Computed values

We ran r²SCAN on grain-boundary F in fcc Cu, S11 (332)[1-10] symmetric tilt boundary (solute swapped for a Cu atom 0.3 Å from the plane of the boundary, one per 1.20 nm² of boundary area) (remark: this method missed its lab check) and found that its energy of the segregated solute minus that of the solute on a substitutional site in bulk Cu is -0.84 eV.
When the reaction Si3H8* → SiH3SiH2* + SiH3* on Si-terminated Mo3Si(110) precovered with 14.8 F per nm² (1.35 nm² cell) is calculated with harmonic transition-state theory on RPBE//rev-vdW-DF2 (remark: the layer has a lower arrangement that the search missed; the surface itself rearranges; counts from the reactant's rearranged layer; the top may be too high, as its layer is in a higher form than the reactant's; may include a further rebuilding of the surface; the barrier may be too low, as DFT didn't follow the whole path; an earlier saddle may be higher), the log10 of the probability of reaction per impinging gas molecule at 300 °C, provided the layer does not block it is -47.9.
We ran r²SCAN+rVV10 on the band of the antisymmetric Co-O stretch of O bonded to three Co and Mo (one mode per cell) at the reacting site after the step MoOCl4 → MoOCl3* + Cl* on pristine Co(0001) (0.8 nm² per periodic cell) (remark: such values missed their lab check in r2SCAN+rVV10; the product may have lower forms) and found that its band position (harmonic approximation) is 358 cm^-1.
When cobalt monoaluminide (CoAl) (space group #221) ((100) equi-biaxial tensile straining with free Poisson relaxation perpendicular to the plane) is calculated with r²SCAN (remark: run without spin, though a magnetic state lies lower at the highest stress), the out-of-plane strain at 0.8% biaxial strain is -0.5 %, the out-of-plane strain at 2% biaxial strain is -1.3 % and the out-of-plane strain at 4% biaxial strain is -2.3 %.
When H3PO4-promoted aqueous hydrolysis of the Si–H bond in a SiH2(SiH3)-H cluster representing silicon (with 3 extra water molecules treated explicitly, 1 mol L⁻¹ etchant, direct pathway involving no adduct) is calculated with LC-ωPBE-D3(BJ)/SMD//B3LYP-D4 (remark: this method missed its lab check), the Gibbs free energy of the reactant complex relative to the separated reactants at 25 °C is 31.6 kJ mol⁻¹, the Gibbs free energy of activation for Si–O bond formation, Si–H bond cleavage and 3 H transfers at 25 °C relative to the separated reactants is 132.2 kJ mol⁻¹ and the relative Gibbs energy of the post-reaction complex (25 °C, separated reactants as zero) is -25.6 kJ mol⁻¹.
When an O atom (bonded to 1 Si at 1.68 Å and 2 Hf at 2.15 to 2.40 Å; bonded to the added Si; 1.3 Å into the amorphous HfO2 from the interface) at an In dangling bond (backed by two As and one O) with Si in place of the In (charge +1; spin moment 1 μB; 0.1 Å into the InAs from the interface) in a stack of HfO2-covered, indium-terminated InAs(001) is calculated with PBEsol ΔSCF on HSE06 geometries (remark: atoms' shifts narrowly missed their lab check; one small model of the interface; the mean of any spin-split line), the O 1s core-level shift relative to the same atom in the defect-free structure is 1.28 eV.
When NH2O⁻ attack in aqueous solution that breaks the Si–Si bond of SiF-Si at a (111)-type corner of a ten-atom silicon cage passivated with hydrogen (3 extra explicit H2O, [etchant] = 1 M, associative pathway) is calculated with LC-ωPBE-D3(BJ)/SMD//B3LYP-D4 (remark: this method missed its lab check), the Gibbs energy of activation at 25 °C taken as the largest increase from the reactants or any preceding minimum is 62.5 kJ mol⁻¹ and the decadic logarithm of the Eyring–Polanyi rate per bond in s⁻¹ at 25 °C with etchant at 1 mol dm⁻³ is 1.8.
When an O atom (neighbours Ga at 1.81 Å (which has 4 O), In at 2.14 Å (5 O), In at 2.17 Å (4 O); 3.38 Å from the defect) at an O vacancy (charge 0; the missing O was bonded to 3 In; nearest metals In at 1.8 Å, In at 2.0 Å, In at 2.5 Å, Zn at 3.4 Å and Ga at 3.5 Å) in amorphous 2:3:1 indium-gallium-zinc oxide is calculated with r²SCAN (remark: such values missed their lab check; a learned potential made the glass), the nuclear quadrupole coupling constant C_Q of ¹⁷O is 4.21 MHz and the η (EFG) is 0.47.
When Ta(CH3O)5(NH3)* → Ta(CH3O)5* + NH3* on the N-terminated ε-TaN(10-11) surface is calculated with RPBE//rev-vdW-DF2, the barrier height from the adsorbed reactant to the transition state is 0.05 eV.
We ran ωB97X-D3(BJ) on the transition state of the gas-phase reaction Hf(CH3O)(MeCp)2(CH3) + B(OH)(OSiH3)2 → Hf(OB(OSiH3)2)(CH3O)(MeCp)2 + CH4 (singlet path; second reactant: a molecular model of boron's hydroxyl; surface modeled: silica) (remark: another of the model's groups binds in the highest saddle, which may lie too low) and found that its imaginary frequency magnitude is 1246 cm^-1, its Hf···H separation in the additional bonding contact between the reactants is 2.08 Å, its MBO of the extra Hf–H bond between the two reactants is 0.23, its O···B separation in the additional bonding contact between the reactants is 1.55 Å, its MBO of the extra O–B bond between the two reactants is 0.71 and its total Hirshfeld charge of the reactant 1 fragment is 0.45 e.
We ran HSE06 on r²SCAN geometries on F interstitial at the Ga-core 90° Shockley partial dislocation in gallium monoarsenide (GaAs) (space group #216) (Burgers vector 1/6⟨112⟩, line along ⟨110⟩, glide plane (111), core structure: glide set, with the double-period reconstruction, one defect per 16.0 Å of line) (remark: the same calculation in r2SCAN missed its lab check in Si; includes the potential of a charged line, which depends on the cell) and found that its dislocation binding energy with the Fermi level at the middle of the band gap, positive if attractive, defect charge -1 in the bulk and +1 at the dislocation core is 1.73 eV.
When the reaction Ru(acac)(CO)2* → Ru(acac)(CO)* + CO* on Al/Ru-terminated RuAl(110) (acac: acetylacetonate) is calculated with harmonic transition-state theory on optB88-vdW//rev-vdW-DF2 (remark: the same calculation in rev-vdW-DF2 missed its lab check on barriers), the log₁₀ of the forward rate constant k_f (s⁻¹) at 200 °C is 6.1, the log₁₀ of the forward rate constant k_f (s⁻¹) at 300 °C is 7.1, the log₁₀ of the forward rate constant k_f (s⁻¹) at 400 °C is 7.8 and the log10 of the reverse reaction rate per site in s⁻¹ at unit coverages and 300 °C is 5.0.
We ran LDA + Kubo-Greenwood on PBEsol geometries on amorphous-phase Ti36W24N40 (melt-quench model, fixed atomic positions) (remark: the same calculation in r2SCAN missed its lab check on glasses; its elements have begun to separate, so it may depend on the cell's size; a learned potential made the glass) and found that its residual electrical resistivity ρ_res is 213 μΩ·cm.
When F on O's site next to La on Hf's site in monoclinic HfO2 (space group P21/c) (in its lowest form at each charge) is calculated with HSE (remark: the supercell may bias an open shell's anisotropy; its two charges lie on unlike sites or axes; not checked against measurements), the defect level E(+1/0) − E_v, hydrostatic strain with ΔV/V₀ = -1.5% is 0.552 eV, the defect level E(+1/0) − E_v, hydrostatic strain with ΔV/V₀ = +1.5% is 0.528 eV, the thermodynamic transition level ε(+1/0) relative to the valence band maximum under -2% biaxial strain in the (001) plane is 0.692 eV, the thermodynamic transition level ε(+1/0) relative to the valence band maximum under +2% biaxial strain in the (001) plane is 0.391 eV, the (+1/0) charge transition level above the VBM at -1% strain under uniaxial stress along [100] is 0.608 eV and the (+1/0) charge transition level above the VBM at +1% strain under uniaxial stress along [100] is 0.450 eV.
When gaseous HCOF (name: formyl fluoride) is calculated with G0W0@ωB97X-D3(BJ)//ωB97X-D3(BJ), the binding energy of occupied level 1 counted down from the HOMO, degenerate levels counted once is 12.8 eV, the binding energy of occupied level 2 counted down from the HOMO, degenerate levels counted once is 14.6 eV, the binding energy of occupied level 3 counted down from the HOMO, degenerate levels counted once is 15.6 eV, the binding energy of occupied level 4 counted down from the HOMO, degenerate levels counted once is 17.8 eV, the binding energy of occupied level 5 counted down from the HOMO, degenerate levels counted once is 17.9 eV and the binding energy of occupied level 6 counted down from the HOMO, degenerate levels counted once is 19.8 eV.
We ran TASK on an N vacancy with 2 H atoms added near the interface between Al2O3 and Al0.25Ga0.75N(0001) (depth 1.5 Å in the Al0.25Ga0.75N, Ga-polar (0001) face against Al2O3, interface 1) (remark: one site in one model; the same calculation in HSE06 missed its lab check) and found that its (+1/-1) charge transition level above the VBM of Al0.25Ga0.75N is 2.63 eV.